Computed values

formula & space group & system & method & remark & result \\
\hline
Ag3GaTe4 & I-42m & neutral Te vacancy, 32-atom host supercell, chemical potentials taken from the elemental phases & HSE06 & doubtful: it includes the strain energy of another functional's geometry & defect formation energy 0.48 eV \\
CaPdIn & P31m & - & r2SCAN & - & electronic density of states near the Fermi level (within about 0.4 eV) 0.470 states/eV per atom \\
Sc2Cu2Sn & Cmmm & (110) surface, 11.9 Å film & HSE06 & doubtful: it includes the strain energy of another functional's geometry & surface energy σ 1.49 J m-2 \\
HfV2P & Cmcm & - & PET-OMat-S (machine-learned potential) & - & mean atomic volume 15.0 Å3/atom \\
ZrPdSn & Pnma & (001) surface plane, film thickness 11.8 Å & vdW-DF2 & doubtful: it includes the strain energy of another functional's geometry & surface energy σ 0.87 J m-2 \\
YRhBi2 & P4/nmm & (100) surface, 6.8 Å film & PBEsol & - & work function 3.97 eV \\
SrCuGa2Al & I-4m2 & Ge substituting for Ga, 1 in 10 & HSEsol & - & electronic density of states near the Fermi level (within about 0.4 eV) 0.274 states/eV per atom \\
Ca2Ir3O8 & R-3m & neutral native Ca interstitial, 26-atom host supercell, chemical potentials taken from the elemental phases & PBEsol & - & defect formation energy -2.45 eV \\
Mn2Rh3Ge & - & thin (010)-oriented layer, ~13 Å thick, indexed on the ordered crystal's axes, outermost Mn replaced by Re & HSE06 & - & net spin moment 1.42 Bohr magnetons per atom \\
LaNi2BiAs & P4/nmm & - & HSE06 & doubtful & electronic density of states near the Fermi level (within about 0.2 eV) 0.338 states/eV per atom \\
ScPt2Si & Cmcm & (110) surface plane, film thickness 10.3 Å & SevenNet-0 (machine-learned potential) & - & surface energy σ 1.27 J m-2 \\
Mo3VS5Se3 & P3m1 & neutral Se vacancy (site 2 of 3), 36-atom supercell & rVV10 & - & electronic density of states near the Fermi level (within about 0.4 eV) 0.199 states/eV per atom; spin polarization near the Fermi level -23.26 %; total magnetic moment per cell 2.49 μB; highest spin magnetic moment among all atomic sites 0.755 μB \\
CaYSc2Se4 & P2/m & - & PBEsol & - & electronic density of states near the Fermi level (within about 0.4 eV) 0.497 states/eV per atom \\
FrLiMgTe2 & I-4m2 & neutral Li vacancy, 25-atom supercell & r2SCAN & - & total magnetic moment per cell 1 μB; highest spin magnetic moment among all atomic sites 0.108 μB \\
HfRh2Co & P4/mmm & neutral Co on the Hf site, 32-atom host supercell, chemical potentials taken from the elemental phases & PBEsol & doubtful: it relaxed to a cell whose proportions differ from the given one's by over 8% & defect formation energy 3.02 eV \\
ScAuOSe & P21 & neutral Au vacancy (2-fold site), 32-atom supercell & HSE06 & doubtful & calculated largest energy gap near the Fermi level 1.255 eV; total magnetic moment per cell 1 μB \\
Ag2CuAl4 & Imm2 & - & r2SCAN & - & mean atomic volume 15.5 Å3/atom \\
YAgS2 & P3m1 & - & PBEsol & - & lowest optical phonon frequency at Γ (imaginary shown as negative) 66.15 cm^-1 \\
Bi5SbS4Te5 & Cm & two-dimensional (2D) nanosheet, 1 ML & HISS+SOC & - & electron affinity χ 5.43 eV \\
Rb5Cl4I & C2/m & (100) surface plane, film thickness 13.6 Å & LDA & - & electron affinity χ 1.46 eV \\
Sr2InSn & P21/m & Ca on the Sr site (next to 4 In and 3 Sn), 1 of 16 replaced & r2SCAN & - & lattice parameter along the a axis 6.619 Å; b 4.666 Å; c lattice constant 9.607 Å; average bond length at the dopant site (7 nearest neighbors) 3.471 Å; relative change in volume per atom -0.829 % \\
SrTcO3 & C2/m & (100) surface plane, film thickness 6.1 Å & BLYP & - & electron affinity χ 2.27 eV \\
LiCdPSe4 & I-4 & Pb substituting for Li, 1 in 5 & r2SCAN & - & lattice parameter along the a axis 6.402 Å; c lattice constant 9.570 Å; average bond length at the dopant site (4 nearest neighbors) 2.958 Å; relative change in volume per atom 2.942 % \\
Co2Ni7 & P-31m & (11-20) surface plane, film thickness 6.4 Å & PBEsol & - & net spin moment 0.91 Bohr magnetons per atom \\
Ti4Co & I4/m & (100) surface plane, film thickness 7.0 Å & HSE06 & - & electronic density of states near the Fermi level (within about 0.2 eV) 0.649 states/eV per atom \\
MgPd2Ga & Fm-3m & - & HSE06 & - & electronic density of states near the Fermi level (within about 0.4 eV) 0.298 states/eV per atom \\
ErIr2Si2 & I4/mmm & neutral Er vacancy, 25-atom supercell & r2SCAN+SOC & - & total magnetic moment per cell 11.1 μB; highest spin magnetic moment among all atomic sites 2.667 μB; maximum absolute m_orb over all atomic sites 0.893 μB \\
In3Ga4AlAs8 & Amm2 & neutral Ga vacancy, 32-atom cell, from the pure elements & r2SCAN & - & defect formation energy 3.58 eV \\
In2GaP2As & Cm & Cd substituting for In (next to 1 As and 3 P), 1 in 12 & r2SCAN & - & ΔE_sub 1.05 eV \\
Mg3HgTe2Se2 & Cmm2 & - & HSE06 & - & incompressibility 43 GPa \\
Ag2Te3 & Immm & (010) surface plane, film thickness 13.0 Å & HISS & doubtful & work function 3.82 eV \\
KAuCl2 & C2/m & (100) surface plane, film thickness 16.3 Å & WC & - & ionisation energy 6.39 eV \\